Simulation summary

According to PET-OMat-S (machine-learned potential), V2WMn2 [R-3m] has a bulk elastic modulus of 197 GPa.

According to DFT-PBEsol, PbAuSb [F-43m] (on the lattice of AuSnSb) has a bulk elastic modulus of 93 GPa.

According to DFT-PBEsol, AgAlBa2O4 [P4/mmm] has a bulk elastic modulus of 102 GPa.

At the DFT-PBEsol level, SnGeSeTe [R3m] shows a bulk elastic modulus of 45 GPa.